First-principles data

1. B(C(F)F)Cl2 at a process temperature of 100 °C: B3LYP-D3(BJ) energies with OrbMol vibrations in transition-state theory log10 of the selectivity ratio in favor of oxide -5.53
2. trimethyl trithioborate (450 °C): B3LYP-D3(BJ) energies with OrbMol vibrations in transition-state theory log10 of the selectivity ratio in favor of oxide -0.10
3. B(iPr)(N(C)CC(F)(F)F)2, 450 °C: B3LYP-D3(BJ) saddle energies with OrbMol vibrations in transition-state theory log10 of the selectivity ratio in favor of oxide 3.18
4. tris(dimethylamino)methylsilane at 400 °C: B3LYP-D3(BJ) energies with OrbMol vibrations in transition-state theory log10 of the selectivity ratio in favor of oxide 7.67